Simulation summary

PBE0-D3(BJ) run on gas-phase reaction SiF3(OtBu) → SiF3 + OtBu finished: Si-O internuclear distance to the outgoing ligand in the undissociated reactant = 1.590 Å, total Wiberg-Mayer bond index to the leaving ligand = 0.86, relaxed bond stiffness (inverse compliance) of the bond being cleaved = 575 N/m, q_Bader(LG), reactant (LG = leaving group) = -0.78 e, electronic bond dissociation energy without fragment relaxation = 527 kJ/mol
PBE0-D3(BJ) run on the gas-phase reaction SiMe2(OMe)2 → SiMe2(OMe) + OMe finished: Si-O internuclear distance to the outgoing ligand in the undissociated reactant = 1.648 Å, total Wiberg-Mayer bond index to the leaving ligand = 0.77, relaxed bond stiffness (inverse compliance) of the bond being cleaved = 445 N/m, q_Bader(LG), reactant (LG = leaving group) = -0.83 e, electronic bond dissociation energy without fragment relaxation = 496 kJ/mol
PBE0-D3(BJ) run on the gas-phase reaction Si(NMe2)(OiPr)3 → Si(NMe2)(OiPr)2 + OiPr finished: Si-O internuclear distance to the outgoing ligand in the undissociated reactant = 1.635 Å, total Wiberg-Mayer bond index to the leaving ligand = 0.76, relaxed bond stiffness (inverse compliance) of the bond being cleaved = 466 N/m, q_Bader(LG), reactant (LG = leaving group) = -0.83 e, electronic bond dissociation energy without fragment relaxation = 520 kJ/mol
PBE0-D3(BJ) run on gas-phase reaction SiMe3(OtBu) → SiMe3 + OtBu finished: Si-O internuclear distance to the outgoing ligand in the undissociated reactant = 1.648 Å, total Wiberg-Mayer bond index to the leaving ligand = 0.79, relaxed bond stiffness (inverse compliance) of the bond being cleaved = 435 N/m, q_Bader(LG), reactant (LG = leaving group) = -0.83 e, electronic bond dissociation energy without fragment relaxation = 481 kJ/mol
PBE0-D3(BJ) run on gas-phase reaction SiF3(dmae) → SiF3 + dmae, dmae: 2-dimethylaminoethoxo finished: Si-O internuclear distance to the outgoing ligand in the undissociated reactant = 1.640 Å, Si-N internuclear distance to the outgoing ligand in the undissociated reactant = 2.206 Å, total Wiberg-Mayer bond index to the leaving ligand = 1.07, q_Bader(LG), reactant (LG = leaving group) = -0.73 e, electronic bond dissociation energy without fragment relaxation = 589 kJ/mol